| Compound | Symmetry | System | experimental value | Functional | Remark | Surface energy [J m-2] |
|---|---|---|---|---|---|---|
| (11-20)-oriented hexagonal TaNbC2 surface | P-6m2 | t_film = 4.5 Å | - | PBE | doubtful: it includes the strain energy of another functional's geometry | 2.64 |
| MnFe | P4/mmm | (110) surface, 6.9 Å film | - | LDA | doubtful | 4.17 |
| (1 1 0)-oriented GaP surface | - | t_film = 9.6 Å | surface energy 0.94 J/m² ((110) face, fracture energy, fracture experiments) | PBEsol | - | 0.89 |
| (1 0 0)-oriented monoclinic Y2Sc2InN5 surface | C2/m | t_film = 14.1 Å | - | LDA | - | 3.07 |
| (1 0 0)-oriented orthorhombic HfZrN2 surface | Pmmn | t_film = 9.4 Å | - | PET-OMAD-S (machine-learned potential) | - | 2.53 |
| delafossite PdCoO2 | R-3m | (11-20) surface, 5.7 Å film | - | PBE | - | 1.41 |
| (0 0 1)-oriented orthorhombic TaW2 surface | Fmmm | t_film = 20.3 Å | - | PBE | doubtful: it includes the strain energy of another functional's geometry | 3.14 |
| (1 0 1)-oriented tetragonal CuO surface | P4_2/mmc | t_film = 10.2 Å | - | PBE | - | 0.58 |
| (1 1 0)-oriented Pd surface | - | t_film = 16.4 Å | Pd (fcc, Fm-3m): mean surface energy 2.1 J/m² | MEAM (force field) | - | 1.73 |
| (11-20)-oriented rhombohedral Zn3S2Se surface | R3m | t_film = 7.7 Å | - | PBEsol | - | 0.42 |
| (1 0 0)-oriented tetragonal AgCoAl surface | I4mm | t_film = 5.8 Å | - | r²SCAN | - | 1.85 |
| (1 1 0)-oriented tetragonal RhCoAl2 surface | P4/mmm | t_film = 6.2 Å | - | PBE | - | 1.97 |
| (11-20)-oriented rhombohedral GaAl3Sb4 surface | R3m | t_film = 4.4 Å | - | PET-OMat-S (machine-learned potential) | - | 0.44 |
| (0 0 1)-oriented pyrite-type SnO2 surface | Pa-3 | t_film = 7.7 Å | - | PBE+D3 | - | 1.70 |
| (11-20)-oriented θ-TaN surface | - | t_film = 7.3 Å | - | WC | doubtful: it includes the strain energy of another functional's geometry | 3.62 |
| (1 0 1)-oriented tetragonal Zr2Fe surface | I4/mcm | t_film = 8.3 Å | - | PBEsol | - | 2.01 |
| TiIrO4 | Cmmm | (100) surface, 12.8 Å film | - | PBE | doubtful: it includes the strain energy of another functional's geometry | 1.22 |
| brookite (TiO2) | - | (0 1 0) facet, t_film = 9.3 Å | TiO2 (brookite, Pbca): mean surface energy 1 J/m² (calorimetry) | r²SCAN | doubtful: it includes the strain energy of another functional's geometry | 1.11 |
| (0 1 0)-oriented monoclinic In5P2AsSb2 surface | Cm | t_film = 6.5 Å | - | r2SCAN+D3(BJ)-ATM | doubtful: it includes the strain energy of another functional's geometry | 0.67 |
| TiNbSi4 | Amm2 | (010) surface, 7.0 Å film | - | PBE+D2 | doubtful: it includes the strain energy of another functional's geometry | 2.20 |
| B2NP | P3m1 | (11-20) surface, 10.1 Å film | - | r²SCAN | doubtful: it includes the strain energy of another functional's geometry | -0.15 |
| Pb2SSe | R-3m | (11-20) surface, 8.5 Å film | - | PBE | doubtful: it includes the strain energy of another functional's geometry | 0.23 |
| (10-10)-oriented trigonal Ti2CN surface | P-3m1 | t_film = 5.2 Å | - | PBE | - | 2.28 |
| (1 1 0)-oriented tetragonal IrCoCdSi surface | P4mm | t_film = 4.0 Å | - | LDA | - | 2.24 |